Calculated properties

r2SCAN with half a core hole predicts that an O atom (neighbours Zn at 1.93 Å (which has 4 O), Zn at 1.97 Å (5 O), Zn at 2.03 Å (4 O), Zn at 2.03 Å (5 O)) in InGaZnO4 (amorphous, quench rate = 270 K/ps) (defect-free, quenched sample 3, rearranged to a lower-energy structure, broadened by 1 eV, energy axis aligned to the experimental ZnO peak) (remark: such values missed their lab check; a learned potential made the glass) has an onset of the O K-edge absorption (where the cross-section reaches 0.25 Mb) of 532.63 eV, a centroid of the O K-edge absorption (over 528 to 548 eV) of 538.82 eV and a peak energy of the O K-edge absorption (the only peak) of 535.7 eV.